First-principles data

lone Rh adatom at a step of W(110) whose edge runs along a close-packed row by transition-state theory on RPBE with r2SCAN+rVV10's prefactor (remark: the same calculation in r2SCAN+rVV10 missed its lab check on barriers) -> jump rate per path over the step edge to the lower terrace at 25 °C 1.8e-06 s⁻¹, jump rate per path over the step edge to the lower terrace at 100 °C 0.0073 s⁻¹, jump rate per path over the step edge to the lower terrace at 250 °C 95 s⁻¹, jump rate per path over the step edge to the lower terrace at 400 °C 18000 s⁻¹
single adsorbed Ru atom at a B step on Ru(0001) with a triangular microfacet and an ordered Si in every third edge site by transition-state theory on PBEsol (remark: the same calculation in r2SCAN+rVV10 missed its lab check on barriers; functionals disagree on its spin; the added element's arrangement is assumed) -> jump rate per path over the step edge to the lower terrace at 25 °C 0.027 s⁻¹, jump rate per path over the step edge to the lower terrace at 100 °C 17 s⁻¹, jump rate per path over the step edge to the lower terrace at 250 °C 25000 s⁻¹, jump rate per path over the step edge to the lower terrace at 400 °C 1.5e+06 s⁻¹
stepped Cu(100) with a single Cu adatom and a close-packed step having Mg at every second edge position by transition-state theory on PBEsol with r2SCAN+rVV10's prefactor (remark: the same calculation in r2SCAN+rVV10 missed its lab check on barriers; the adatom is metastable, as it's lower once it enters or rearranges the surface; the added element's arrangement is assumed) -> jump rate per path over the step edge to the lower terrace at 25 °C 4.4 s⁻¹, jump rate per path over the step edge to the lower terrace at 100 °C 1400 s⁻¹, jump rate per path over the step edge to the lower terrace at 250 °C 1.1e+06 s⁻¹, jump rate per path over the step edge to the lower terrace at 400 °C 4.1e+07 s⁻¹
single Rh adatom at a B-type step on Rh(111) with Mg in every other edge site by transition-state theory on RPBE with PBEsol's prefactor (remark: the same calculation in r2SCAN+rVV10 missed its lab check on barriers; the adatom is metastable, as it's lower once it enters or rearranges the surface; the added element's arrangement is assumed) -> jump rate per path over the step edge to the lower terrace at 25 °C 1.6e-05 s⁻¹, jump rate per path over the step edge to the lower terrace at 100 °C 0.046 s⁻¹, jump rate per path over the step edge to the lower terrace at 250 °C 410 s⁻¹, jump rate per path over the step edge to the lower terrace at 400 °C 64000 s⁻¹
Ru/Ni(111) (single adatom, B step, triangular microfacet) by transition-state theory on RPBE (remark: the same calculation in r2SCAN+rVV10 missed its lab check on barriers; the adatom is metastable, as it's lower once it enters or rearranges the surface) -> jump rate per path over the step edge to the lower terrace at 25 °C 36 s⁻¹, jump rate per path over the step edge to the lower terrace at 100 °C 5000 s⁻¹, jump rate per path over the step edge to the lower terrace at 250 °C 1.4e+06 s⁻¹, jump rate per path over the step edge to the lower terrace at 400 °C 3.1e+07 s⁻¹
single Ru adatom at a close-packed step of fcc Co(100) by transition-state theory on RPBE (remark: the same calculation in r2SCAN+rVV10 missed its lab check on barriers; the adatom is metastable, as it's lower once it enters or rearranges the surface) -> jump rate per path over the step edge to the lower terrace at 25 °C 1.8e-09 s⁻¹, jump rate per path over the step edge to the lower terrace at 100 °C 3.3e-05 s⁻¹, jump rate per path over the step edge to the lower terrace at 250 °C 2.3 s⁻¹, jump rate per path over the step edge to the lower terrace at 400 °C 1100 s⁻¹
a single Ir adatom at an A step (with a square microfacet), with Sn in every second site of its edge, of Ir(111) by transition-state theory on r2SCAN+rVV10 (remark: this method missed its lab check on barriers; the adatom is metastable, as it's lower once it enters or rearranges the surface; the added element's arrangement is assumed) -> jump rate per path over the step edge to the lower terrace at 25 °C 1.8e-05 s⁻¹, jump rate per path over the step edge to the lower terrace at 100 °C 0.051 s⁻¹, jump rate per path over the step edge to the lower terrace at 250 °C 460 s⁻¹, jump rate per path over the step edge to the lower terrace at 400 °C 71000 s⁻¹
lone Ag adatom at a step of Mo(110) whose edge runs along a close-packed row by transition-state theory on r2SCAN+rVV10 (remark: this method missed its lab check on barriers; the slab's magnetism may be an artefact) -> jump rate per path over the step edge to the lower terrace at 25 °C 19000 s⁻¹, jump rate per path over the step edge to the lower terrace at 100 °C 650000 s⁻¹, jump rate per path over the step edge to the lower terrace at 250 °C 3.6e+07 s⁻¹, jump rate per path over the step edge to the lower terrace at 400 °C 3.4e+08 s⁻¹
lone aluminum adatom at an A step on Al(111) whose edge has silicon in every second site by transition-state theory on RPBE with r2SCAN+rVV10's prefactor (remark: the same calculation in r2SCAN+rVV10 missed its lab check on barriers; the adatom is metastable, as it's lower once it enters or rearranges the surface; the added element's arrangement is assumed) -> jump rate per path over the step edge to the lower terrace at 25 °C 2.2e+07 s⁻¹, jump rate per path over the step edge to the lower terrace at 100 °C 2.8e+08 s⁻¹, jump rate per path over the step edge to the lower terrace at 250 °C 5.3e+09 s⁻¹, jump rate per path over the step edge to the lower terrace at 400 °C 2.7e+10 s⁻¹
one adsorbed Au atom at a B-type step (triangular, {111}-like step face) on Au(111) by transition-state theory on r2SCAN+rVV10 (remark: this method missed its lab check on barriers) -> jump rate per path over the step edge to the lower terrace at 25 °C 8.4e+06 s⁻¹, jump rate per path over the step edge to the lower terrace at 100 °C 9.5e+07 s⁻¹, jump rate per path over the step edge to the lower terrace at 250 °C 1.5e+09 s⁻¹, jump rate per path over the step edge to the lower terrace at 400 °C 7e+09 s⁻¹
lone Pd adatom at an A-type step edge on the Pd(111) surface by transition-state theory on RPBE with PBEsol's prefactor (remark: the same calculation in r2SCAN+rVV10 missed its lab check on barriers; the slab's magnetism may be an artefact) -> jump rate per path over the step edge to the lower terrace at 25 °C 3600 s⁻¹, jump rate per path over the step edge to the lower terrace at 100 °C 210000 s⁻¹, jump rate per path over the step edge to the lower terrace at 250 °C 2.1e+07 s⁻¹, jump rate per path over the step edge to the lower terrace at 400 °C 2.7e+08 s⁻¹